Computed values

HSE gives V_O near the SiO<sub>2</sub>/Si<sub>0.75</sub>Ge<sub>0.25</sub>(001) interface, Si<sub>0.75</sub>Ge<sub>0.25</sub> strained to Si (a-SiO<sub>2</sub> side of interface 1, d = 0.4 Å) (remark: one site in one model; shallow levels aren't counted) a stable charge across the gap of Si0.75Ge0.25 of 0.00 e.